Calculated properties

RbGaO2 (R-3m) | HSE06 | calculated band gap 4.74 eV
PbFCl-type SrBrF | r²SCAN+rVV10 | calculated band gap 5.75 eV
CuAsO4 (C2/c) | DD-r²SCANH with spin-orbit coupling | calculated band gap 3.23 eV
La2Cu2In (P4/mbm) | r²SCAN | calculated band gap 0.00 eV
CsRb2BN2 (P6_3/mmc) | HSE06 | calculated band gap 2.30 eV
Mg5Co (P6_3/mmc) | r²SCAN | calculated band gap 0.00 eV
TaOF3 (Cmcm) | HSE06 | calculated band gap 4.85 eV
RbAlP2O6F2 (P-3m1) | DD-r²SCANH with spin-orbit coupling | calculated band gap 9.68 eV
LiIrSe2 (P3m1) | HSE06 | calculated band gap 1.94 eV
RaSeS (C2/m) | r²SCAN+rVV10 | calculated band gap 1.40 eV
Li3LaBi2 (P-3m1) | HSE06+D3 | calculated band gap 0.11 eV
MgGeS3 (Cc) | HSE06 | calculated band gap 3.32 eV
KTcO4 (Pnma) | HSE06 | calculated band gap 4.93 eV
SnF3 (R-3) | HSE06 | calculated band gap 4.48 eV
ZnTiSb2O6 (R3) | r²SCAN+rVV10 | calculated band gap 2.56 eV
ZnAl2S4 (Fd-3m), start: r²SCAN | GW (G0W0@r²SCAN) | calculated band gap 3.97 eV [experiment: band gap 3.42 eV (spinel)]